First-principles data

second transition state in the aqueous cleavage of the Ge-Ge bond of Ge(GeH3)2(OH)-GeH3 (a cluster model of germanium) by HF2⁻ with NH4⁺, 3 further explicit waters, etchant at 1 mol/L, its parts already together, direct path with no adduct; at this point: 2 H transfers by ωB97M-V/SMD//B3LYP-D4 -> intrinsic atomic orbital charge on the central Ge 0.91 e, intrinsic atomic orbital charge on the leaving Ge -0.24 e
third transition state in the aqueous cleavage of the Ge-Ge bond of GeH3-GeH3 (a cluster model of germanium) by F⁻ with NH4⁺, 3 further explicit waters, etchant at 1 mol/L, its parts already together, direct path with no adduct; at this point: H transfer by ωB97M-V/SMD//B3LYP-D4 -> intrinsic atomic orbital charge on the central Ge 0.82 e, intrinsic atomic orbital charge on the leaving Ge -0.11 e